When Zn2(BO3)(OH) (P21) is calculated with DD-r²SCANH with spin-orbit coupling, the smallest vertical gap relative to the band gap E_g, both from DD-r2SCANH is 0.20 eV.
When LuO6Pb2Sb (R3) is calculated with DD-r²SCANH with spin-orbit coupling, the smallest vertical gap relative to the band gap E_g, both from DD-r2SCANH is 0.00 eV.
We ran DD-r²SCANH with spin-orbit coupling on RbF2 (I4/mmm) and found that its smallest vertical gap relative to the band gap E_g, both from DD-r2SCANH is 0.00 eV.
We ran DD-r²SCANH with spin-orbit coupling on Ba3CdNb2O9 (P-3m1) and found that its smallest vertical gap relative to the band gap E_g, both from DD-r2SCANH is 0.13 eV.
We ran DD-r²SCANH with spin-orbit coupling on Cs2AlF5 (P4/mmm) and found that its smallest vertical gap relative to the band gap E_g, both from DD-r2SCANH is 0.17 eV.
We ran DD-r²SCANH with spin-orbit coupling on HgPdS2 (P21/c) and found that its smallest vertical gap relative to the band gap E_g, both from DD-r2SCANH is 0.36 eV.
When LiNi2Sb2Ta (I-42d) is calculated with DD-r²SCANH with spin-orbit coupling, the smallest vertical gap relative to the band gap E_g, both from DD-r2SCANH is 0.14 eV.
We ran DD-r²SCANH on B2H7K (Pbca) and found that its smallest vertical gap relative to the band gap E_g, both from DD-r2SCANH is 0.05 eV.